Calculated properties

Compound  Case  Method  Remark  E_slab+ads − E_slab − E_ads,free [eV]
HF on alpha-cristobalite SiO2(101) bearing 4.9 surface Si-H bonds per nm²  coverage 0.61 per nm², intact  HSE06-D3//r2SCAN+rVV10  not checked against measurements  -0.28